First-principles data

formula	space group	system	functional	remark	result	experiment
TaLaBa2O6	C2/m, No. 12	+2% biaxial strain in the (001) plane	PET-MAD-S 1.6 (machine-learned potential)	-	energy relative to the unstrained cell 6.685 meV/atom; mean in-plane stress, positive in tension 3.313 GPa	-
AlB2N2P	Cm, No. 8	-	rVV10	without LO-TO splitting	highest zone-center phonon 1156 cm-1	-
Ti3N2O3	Cmc2_1, No. 36	+0.8% biaxial strain in the (001) plane	DFT (PBEsol)	-	theoretical smallest direct gap 1.740 eV	-
W3SnS5Se3	P3m1	-1.5% uniaxial strain along [11-20]	PBE+D3(BJ)	-	density of states within about 0.4 eV of the Fermi level 0.175 states/eV per atom; energy relative to the unstrained cell 2.301 meV/atom; uniaxial stress, positive in tension -2.493 GPa	-
NiFe2Mn	P4mm, No. 99	-	DFT (PBE)	-	lattice constant a 2.469 Å; lattice constant c 7.097 Å; density 8.646 g/cm³; mean distance to the nearest neighbour 2.435 Å	-
HgCdS2	P3m1, No. 156	+2.4% biaxial strain in the (10-10) plane, other dimensions held	HSE06@PBE	-	theoretical smallest direct gap 0.984 eV	-
BaSrZr2O6	P4/mmm	at 2 GPa	DFT (PBE)	-	electron effective mass 0.50 m_e	-
Al2FeLaO6	I-42m, No. 121	-	hybrid DFT (HSE06)	not the ground state	magnetic moment 0.50 μB/atom	-
rutile titanium(IV) oxide	P4_2/mnm, No. 136	-	DFT (r2SCAN)	-	density 4.230 g/cm³; mean distance to the nearest neighbour 1.952 Å; lattice constant a 4.602 Å; lattice constant c 2.961 Å; mean distance from the Ti site to its 6 nearest neighbours 1.962 Å	density = 4.25 g/cm³ (rutile), a = 4.594, c = 2.959 Å (rutile)
ZrTiCu2	P4mm	+0.5% biaxial strain in the (001) plane	DFT (PBEsol)	-	spin polarisation near the Fermi level -0.31 %; largest spin moment on one atom 0.708 μB; energy relative to the unstrained cell 0.074 meV/atom; mean in-plane stress, positive in tension 0.262 GPa	-
SiGe	P2_1/m, No. 11	-2.4% biaxial strain in the (001) plane	CHGNet 0.3.0 (machine-learned potential)	-	energy relative to the unstrained cell 6.116 meV/atom; mean in-plane stress, positive in tension -2.015 GPa	-
CoPd	R-3m	-1.5% biaxial strain in the (10-10) plane	DFT (PBEsol)	-	magnetic moment 1.10 μB/atom	unstrained CoPd (phase not stated): saturation moment per atom = 1.16 μB
NiCo2RuSi8	P2/m, No. 10	-1% biaxial strain in the (001) plane	DFT (PBEsol)	-	volume 13.0 Å³/atom	-
TaZn2	Fd-3m	+0.5% uniaxial strain along [111]	DFT (PBE)	-	lattice constant a 7.104 Å; density 11.55 g/cm³; mean distance to the nearest neighbour 2.652 Å; shortest distance from Zn to its first shell of neighbours 2.506 Å; longest distance from Zn to its first shell of neighbours 2.517 Å; mean transverse strain -0.123 %	-
Ti2HfPb3O9	P4mm, No. 99	-	LAK	-	electron effective mass 0.88 m_e	-
dicesium telluride	P6_3/mmc, No. 194	-	PET-OMAD-S+D3(BJ) (machine-learned potential)	-	volume 42.0 Å³/atom	-